Simulation summary

## H-covered GaN(0001), neutral S atom on N's site, H on three top atoms in four, 1.05 nm² cell
r²SCAN+rVV10 results
remark: the polar slab has an unscreened field; the reference has a trapped carrier, so it depends on that one's depth
S Bader charge, second atomic layer: -1.02 e
atoms-in-molecules charge of S, fourth atomic layer: -1.06 e
Bader atomic charge of S in layer 6: -1.06 e